DFT results

r2SCAN shifted to the HSE06 gap + spin-orbit coupling run on Ca4BiAsBr2 (P2/m) finished: calculated absorption onset relative to the band gap = 0.20 eV, direct absorption edge (α = 10 μm⁻¹) = 2.29 eV, direct absorption coefficient at 589 nm = 7.3 per μm, ideal PCE at 0.5 μm absorber thickness (direct transitions only) = 25.7 %
r2SCAN meta-GGA run on La2CuN (Cmcm) finished: optical absorption per unit volume of a small spherical particle in water between 400 and 700 nm = 19 μm²/μm³, optical absorption per unit volume of a small spherical particle in water between 700 and 1350 nm = 9.9 μm²/μm³
r2SCAN meta-GGA run on Sc2H4S (R-3m) finished: reflectance at 450 nm = 29 %, reflectance at 550 nm = 28 %, reflectance at 633 nm = 27 %, reflectance at 650 nm = 27 %
r2SCAN meta-GGA run on Rb2AuNpO6 (I4/mmm) finished: ΔEf = -1.92 eV atom⁻¹
r2SCAN meta-GGA run on Fe2Pd3Pt2 intermetallic (Cmmm) finished: bare plasma frequency ωpl = 6.06 eV, RMS Fermi velocity = 5.68 ×10⁵ m/s, ρ·λ = 8.06 ×10⁻¹⁶ Ω m², smallest intraband plasma frequency = 2.01 eV, largest principal plasma frequency = 7.36 eV, figure of merit ρλ along the optimal transport axis = 5.52 ×10⁻¹⁶ Ω m²
r2SCAN meta-GGA run on TlAgO(SeO4) (C2/c) finished: Vzz at the Tl nucleus = -57.6 ×10²¹ V/m², quadrupole asymmetry parameter for thallium = 0.06, Vzz at the Ag nucleus = -8.43 ×10²¹ V/m², quadrupole asymmetry parameter for silver = 0.57, Vzz at the Se nucleus = -0.73 ×10²¹ V/m², quadrupole asymmetry parameter for selenium = 0.85
r2SCAN meta-GGA run on V8CN2 (C2/m) finished: optical absorption per unit volume of a small spherical particle in water between 400 and 700 nm = 11 μm²/μm³, optical absorption per unit volume of a small spherical particle in water between 700 and 1350 nm = 4.3 μm²/μm³
r2SCAN meta-GGA run on Mg2HfRh4Ga (P4/mmm) finished: Hf-5d N(EF) per eV per Hf atom = 0.19, Rh-4d N(EF) per eV per Rh atom = 0.22, Ga-4s N(EF) per eV per Ga atom = 0.009, Ga-4p N(EF) per eV per Ga atom = 0.19
r2SCAN meta-GGA run on SrPt2Al (R-3m) finished: C11 = 202 GPa, C12 = 76.3 GPa, C13 = 75.9 GPa, C33 = 216 GPa, C44 = 43.5 GPa, C14 = 1.0 GPa
r2SCAN+U run on silver nickel palladium fluoride (Ag2NiPdF6) (P-1) finished: bulk/shear modulus ratio = 4.25, compressional wave velocity = 3.51 km s⁻¹, sound velocity vT (shear mode) = 1.49 km s⁻¹, Debye sound velocity vD = 1.68 km s⁻¹, θD = 211 K, κL,min = 0.64 W/(m K)
r2SCAN+rVV10 shifted to the HSE06 gap run on C14H12ClNO2 (P-1) finished: direct absorption edge (α = 1 μm⁻¹) = 3.31 eV, calculated absorption onset relative to the band gap = 0.01 eV, direct absorption edge (α = 10 μm⁻¹) = 3.34 eV, direct absorption coefficient at 589 nm = 0.00 per μm, ideal PCE at 0.5 μm absorber thickness (direct transitions only) = 1.9 %
r2SCAN meta-GGA run on neptunium iron cobalt phosphide (NpFeCoP2) (I-4m2) finished: Np spin moment magnitude (with SOC) = 3.47 μ_B, Fe spin moment magnitude (with SOC) = 0.28 μ_B, Co spin moment magnitude (with SOC) = 0.22 μ_B
r2SCAN+rVV10 run on Sr5IrSnN2 (P4/mmm) finished: bare plasma frequency ωpl = 0.91 eV, RMS Fermi velocity = 2.36 ×10⁵ m/s, ρ·λ = 157 ×10⁻¹⁶ Ω m², smallest intraband plasma frequency = 0.16 eV, largest principal plasma frequency = 1.11 eV, figure of merit ρλ along the optimal transport axis = 107 ×10⁻¹⁶ Ω m²
r2SCAN meta-GGA run on Rb7Au5O2 (Immm) finished: volumetric mass density = 6.11 g/cc
r2SCAN meta-GGA run on LaCu9Zn2 intermetallic (I41/amd) finished: volume = 14.0 A^3/atom
r2SCAN meta-GGA run on Ca2Au3Al intermetallic (Cm) finished: dNN(Au–Al) = 2.55 Å, dNN(Ca–Au) = 3.07 Å
r2SCAN meta-GGA run on K3SiH7 (C2/m) finished: E above hull = 57 meV per atom, cohesion energy = 2.35 eV atom⁻¹, volumetric mass density = 1.57 g/cc
r2SCAN meta-GGA run on Ba3Sr2Pt2 intermetallic (C2/m) finished: imaginary part of the dielectric constant due to interband transitions at 3 eV = 5.9, imaginary part of the dielectric constant due to interband transitions at 5 eV = 3.5
r2SCAN+rVV10 run on RaCuScSe3 (Cmcm) finished: Vzz at the Sc nucleus = 0.83 ×10²¹ V/m², quadrupole asymmetry parameter for scandium = 0.64, Sc NQCC (absolute value) = 4.41 MHz, highest Sc NQR frequency = 0.904 MHz
r2SCAN+rVV10 run on TlSrPS4 (Pnma) finished: conduction-band effective mass along c = 0.37 mₑ, effective mass of electrons along the crystallographic a axis = 0.38 mₑ, effective electron mass in the b direction = 0.57 mₑ
HSE06 hybrid DFT run on bismuth scandium oxide (BiScO3) (Pnma) finished: calculated Eg = 3.89 eV
r2SCAN + spin-orbit coupling run on CH7F5N6O2S (P-1) finished: spin splitting of the valence band = 0.00 meV, linear spin-splitting coefficient for holes = 0.00 eV Å, conduction-band spin splitting = 0.00 meV, SOC-induced spin-splitting parameter α (conduction band) = 0.00 eV Å
r2SCAN+rVV10 shifted to the HSE06 gap run on cesium lanthanum cadmium bromide (CsLaCdBr6) (P-31c) finished: direct absorption edge (α = 1 μm⁻¹) = 4.77 eV, calculated absorption onset relative to the band gap = 0.11 eV, direct absorption edge (α = 10 μm⁻¹) = 5.06 eV, direct absorption coefficient at 589 nm = 0.00 per μm, ideal PCE at 0.5 μm absorber thickness (direct transitions only) = 0.0 %
HSE06 hybrid DFT run on CeMo3(BO3)4 (R32) finished: calculated Eg = 3.94 eV